Crystal; Symmetry; Theory; Remark; Highest-frequency Γ mode without LO–TO splitting [1/cm]
AgCaGe2; P2_1/m; PBEsol; without LO-TO splitting; 243
AgPt2Mo; P4/mmm; PET-MAD-S 1.6 (machine-learned potential); without LO-TO splitting; 222
WRuNi2; I-4m2; PBEsol; without LO-TO splitting; 244
V2CSn MAX phase; P6_3/mmc; PBEsol; without LO-TO splitting; 696
Pt3SeTe5; P31m; PBEsol; without LO-TO splitting; 178
Al3Sc2Ge2; C2/m; MACE-MPA-0 (machine-learned potential); without LO-TO splitting; 307
NiCo8Fe2Mn; Cmm2; MACE-MPA-0 (machine-learned potential); without LO-TO splitting; 223
Mn2PbO6; P-31m; r2SCAN; "not the ground state; without LO-TO splitting"; 678
RuMo2TiN4; P-3m1; PET-MAD-S 1.6 (machine-learned potential); without LO-TO splitting; 552
BiTi2Zr2Sb; I4mm; PBEsol; without LO-TO splitting; 294
GaAlPSb; Cm; MACE-MPA-0 (machine-learned potential); without LO-TO splitting; 374
AuSrP; Cmc2_1; PBEsol; without LO-TO splitting; 315
AuBiAs; P213; PBEsol; without LO-TO splitting; 182
Mn2Fe5; P-1; MEAM (force field); without LO-TO splitting; 278
MgZr6Bi2; P-62m; SevenNet-0 (machine-learned potential); without LO-TO splitting; 319
Co2Ir3; R-3m; PBEsol; without LO-TO splitting; 281